[BEEF-vdW] Au2CuIn2Sn (#160), neutral O_i center, periodic cell with 24 atoms: density of states within about 0.4 eV of the Fermi level = 0.359 states/eV per atom